Simulation summary

r²SCAN ΔSCF on r²SCAN+rVV10 geometries predicts that a surface Ta atom (bonded to 10 Ta, and to Br of the adsorbate; level with the adsorbate-free surface's top heavy atom; one of 3 alike) beside reacted HBr (split into Br (on Ta) and H (on Ta)) on bare (110)-oriented tantalum surface (coverage 0.81 per nm²) (remark: other products may be lower) has a Ta 4f7/2 core-level binding energy relative to E$_{F}$ (calibrated against one experimental peak) of 22.05 eV, a ΔBE(Ta 4f7/2) vs. the substrate peak of 0.49 eV, an initial-state Ta 4f7/2 chemical shift referenced to the substrate signal of 0.59 eV and a relaxation contribution to the Ta 4f7/2 chemical shift with respect to the substrate peak of -0.10 eV.